When PdNiGeSi in Pmn21 is calculated with GGA-PBE (remark: without LO-TO splitting), the highest Γ-point phonon frequency is 328 cm-1.

We ran PET-OMAD-S (machine-learned potential) on orthorhombic Mo2 Nb1 in No. 69 (remark: without LO-TO splitting) and found that its highest Γ-point phonon frequency is 227 cm-1.

We ran GGA-PBE on orthorhombic As1 Ga2 In1 P2 in No. 44 (remark: without LO-TO splitting) and found that its highest Γ-point phonon frequency is 349 cm-1.

We ran PET-OMat-S (machine-learned potential) on HfZrTiN3 in Imm2 (remark: without LO-TO splitting) and found that its highest Γ-point phonon frequency is 554 cm-1.

We ran PET-OMAD-S+D3(BJ) (machine-learned potential) on monoclinic ordered W₀.₅Mo₀.₅STe in No. 8 (remark: without LO-TO splitting) and found that its highest Γ-point phonon frequency is 409 cm-1.

We ran GGA-PBE on trigonal ordered Mg₀.₂₅Cd₀.₂₅Zn₀.₅O in No. 156 (remark: without LO-TO splitting) and found that its highest Γ-point phonon frequency is 579 cm-1.

We ran PET-OMAD-S (machine-learned potential) on rhombohedral ordered Ga₀.₅Al₀.₅P₀.₅Sb₀.₅ in No. 160 (remark: without LO-TO splitting) and found that its highest Γ-point phonon frequency is 379 cm-1.

We ran PBE+D3(BJ) on monoclinic S4 Sn1 Ta1 in No. 10 (remark: without LO-TO splitting) and found that its highest Γ-point phonon frequency is 343 cm-1.

We ran PET-OMAD-S (machine-learned potential) on orthorhombic Cd3 In1 in No. 71 (remark: without LO-TO splitting) and found that its highest Γ-point phonon frequency is 117 cm-1.

We ran SevenNet-0 (machine-learned potential) on monoclinic ordered Mg₀.₆Zn₀.₄O in No. 12 (remark: without LO-TO splitting) and found that its highest Γ-point phonon frequency is 542 cm-1.

When orthorhombic Ge2 Ni1 Ti1 in No. 31 is calculated with PET-OMat-S (machine-learned potential) (remark: without LO-TO splitting), the highest Γ-point phonon frequency is 295 cm-1.

When monoclinic Mo1 Se1 Te1 in No. 12 is calculated with PET-MAD-S 1.6+D3(BJ) (machine-learned potential) (remark: without LO-TO splitting), the highest Γ-point phonon frequency is 318 cm-1.

We ran PET-OMat-S (machine-learned potential) on tetragonal Ge1 Mo1 Si1 in No. 107 (remark: without LO-TO splitting) and found that its highest Γ-point phonon frequency is 336 cm-1.

When Ga3AlAs3Sb in P3m1 is calculated with GGA-PBE (remark: without LO-TO splitting), the highest Γ-point phonon frequency is 325 cm-1.

We ran MACE-MPA-0 (machine-learned potential) on Cu2NiSn in Ama2 (remark: without LO-TO splitting) and found that its highest Γ-point phonon frequency is 208 cm-1.

We ran SevenNet-l3i5 (machine-learned potential) on orthorhombic Au1 Cu2 Sn1 in No. 40 (remark: doubtful: it relaxed to a cell whose proportions differ from the given one's by over 8%; without LO-TO splitting) and found that its highest Γ-point phonon frequency is 172 cm-1.

When hexagonal C1 Se1 Ta2 in No. 187 is calculated with SevenNet-0 (machine-learned potential) (remark: without LO-TO splitting), the highest Γ-point phonon frequency is 361 cm-1.

We ran GGA-PBEsol on trigonal ordered W₀.₅Mo₀.₅N in No. 156 (remark: without LO-TO splitting) and found that its highest Γ-point phonon frequency is 741 cm-1.

When monoclinic Co1 Fe2 Mn2 in No. 8 is calculated with MEAM (force field) (remark: without LO-TO splitting), the highest Γ-point phonon frequency is 264 cm-1.

We ran GGA-PBEsol on trigonal ordered Hg₀.₅Zn₀.₅Se in No. 156 (remark: without LO-TO splitting) and found that its highest Γ-point phonon frequency is 208 cm-1.

When NiZnSn8 in C222 is calculated with PET-OMat-S (machine-learned potential) (remark: without LO-TO splitting), the highest Γ-point phonon frequency is 175 cm-1.

We ran PET-MAD-S 1.6+D3(BJ) (machine-learned potential) on W3S4Se2 in Cm (remark: without LO-TO splitting) and found that its highest Γ-point phonon frequency is 417 cm-1.

When monoclinic Al1 Cu3 In2 O6 in No. 12 is calculated with GGA-PBE (remark: without LO-TO splitting), the highest Γ-point phonon frequency is 702 cm-1.

We ran PET-OMat-S (machine-learned potential) on rhombohedral ordered Ga₀.₄Al₀.₆As₀.₆Sb₀.₄ in No. 160 (remark: without LO-TO splitting) and found that its highest Γ-point phonon frequency is 358 cm-1.

When rhombohedral Ag1 Cu3 Pt1 in No. 160 is calculated with EAM (force field) (remark: without LO-TO splitting), the highest Γ-point phonon frequency is 252 cm-1.

When trigonal ordered Ga₀.₅Al₀.₅Bi in No. 156 is calculated with GGA-PBEsol (remark: without LO-TO splitting), the highest Γ-point phonon frequency is 286 cm-1.

We ran GGA-PBE on tetragonal Ga3 S4 Sb1 in No. 139 (remark: without LO-TO splitting) and found that its highest Γ-point phonon frequency is 189 cm-1.

We ran PET-OMat-S (machine-learned potential) on TaW2N3 in P-62m (remark: without LO-TO splitting) and found that its highest Γ-point phonon frequency is 570 cm-1.

When trigonal ordered Si₁.₅Sn₀.₅C in No. 156 is calculated with GGA-PBE (remark: without LO-TO splitting), the highest Γ-point phonon frequency is 839 cm-1.

We ran rigid-ion Morse (force field) on monoclinic Mg4 O7 Zn3 in No. 12 (remark: without LO-TO splitting) and found that its highest Γ-point phonon frequency is 658 cm-1.

We ran GGA-PBEsol on tetragonal Ca1 Ni1 P2 Zn1 in No. 119 (remark: without LO-TO splitting) and found that its highest Γ-point phonon frequency is 306 cm-1.

We ran PET-OMAD-S (machine-learned potential) on trigonal Si2 Sr1 in No. 164 (remark: without LO-TO splitting) and found that its highest Γ-point phonon frequency is 426 cm-1.